Simulation summary

Crystal & Space group & System & Theory & Result \\
\hline
monoclinic uranium molybdenum carbide (U$_2$Mo$_2$C$_3$) & C2/m, monoclinic & (001)-oriented surface & DFT (PBEsol) & surface energy σ 2.51 J/m² \\
trigonal Tl$_3$AlSi$_2$Te$_6$ & P-31c, trigonal & temperature: 600, bands: hse06, carriers: electrons, doping: 19 & AMSET without the carriers' screening of phonons (r2SCAN's bands fitted to HSE06's, with spin-orbit coupling) & Seebeck coefficient calculated with AMSET at 600 K and an electron concentration of 10¹⁹ cm⁻³ -447 uV/K; n-type PF_max at 600 K calculated with AMSET 6.8 μW/(cm K²); maximum n-type power factor along the best axis at 600 K (AMSET) 8.7 μW/(cm K²); ratio of the maximum n-type power factor along the best axis to the worst-axis power factor at the same carrier concentration (AMSET, 600 K) 2.8; maximum figure of merit zT under electron doping at 600 K using an assumed lattice thermal conductivity 0.36 \\
hexagonal titanium tungsten oxide (TiW$_3$O$_8$) & P6$_3$mc, hexagonal & - & r2SCANh & theoretical E$_g$ (direct) 1.64 eV; theoretical band-gap energy (incl. SOC) 1.55 eV; ρ$_{calc}$ 8.85 g/cc \\
monoclinic NaTl$_2$AgMo$_9$Se$_{11}$ & Cc, monoclinic & - & HSE06 hybrid DFT & heat of formation -0.63 eV atom⁻¹ \\
trigonal ordered Rb$_{0.5}$Li$_{0.5}$NbSe$_2$ & P-3m1, trigonal & - & r2SCAN+rVV10 & shear modulus μ 47 GPa; elastic modulus 114 GPa \\
Si15C12N4 & I-43m & - & time-dependent r2SCAN & energy loss at the strongest EEL peak by time-dependent density functional theory 22.9 eV \\
KHg2F5 & P21/c & - & r2SCAN meta-GGA & heat of formation -1.98 eV atom⁻¹ \\
monoclinic copper zinc indium sulfide (Cu$_2$ZnIn$_2$S$_5$) & Cm, monoclinic & - & HSE06 hybrid DFT & heat of formation -0.69 eV atom⁻¹ \\
cubic Zr-Nb compound ZrNb$_2$ & Fd-3m, cubic & - & r2SCAN+D4 & incompressibility 143 GPa \\
Rh2MoO6 & P42/mnm & - & r2SCAN+U & ρ$_{calc}$ 6.85 g/cc; E$_{hull}$ (compound itself excluded from the hull) -36 meV per atom; D(E$_F$) 0.18 per eV per atom \\
orthorhombic bismuth aluminum molybdenum oxide (BiAlMoO$_6$) & Pna2$_1$, orthorhombic & - & r2SCAN+U & net spin moment 0.00 Bohr magnetons per atom \\
Ti3Rh3SiP2 & P-62m & spin-orbit: if heavy & r2SCAN with the coupling to phonons & electronic heat capacity coefficient calculated with r2SCAN, after any correction for spin-orbit interaction 23.55 mJ/(mol K²) \\
orthorhombic ordered LiGe$_{0.5}$Si$_{0.5}$ON & Pmn2$_1$, orthorhombic & - & HSE06 hybrid DFT & theoretical E$_g$ (direct) 2.93 eV; ρ$_{calc}$ 3.57 g/cc; E$_{hull}$ (compound itself excluded from the hull) 203 meV per atom \\
monoclinic rubidium barium copper oxide (Rb$_2$BaCu$_2$O$_3$) & Cm, monoclinic & temperature: 300 & Boltzmann equation in PET-MAD, on a structure that the potential relaxed and DFT didn't & phonon ⟨Γ/ω⟩ at 300 K (MLIP, BTE) 12.30 % \\
(111)-oriented cubic Mg-Ag compound Mg$_3$Ag surface & Pm-3m, cubic & - & DFT (PBEsol) & workfunction 3.98 eV \\
RuB & P63/mmc & - & phonons alone in r2SCAN, at 300 K & electron mean free path λ at 300 K (r2SCAN, with any SOC correction) 2.7 nm; intrinsic (phonon-limited) resistivity ρ$_e$-ph at T = 300 K (r²SCAN plus SOC correction, if any) 23.34 μΩ·cm \\